Computed values

Within HISS, silver incorporated on the aluminum sublattice (Ag_Al) in aluminum nitride (AlN) (net spin 1 μB at charge -1 and 0 μB at charge -2) is found to have a mass-weighted displacement ΔQ between the charge states (-1/-2) of 1.76 amu^½ Å and a largest displacement of an atom between the charge states (-1/-2) of 0.22 Å.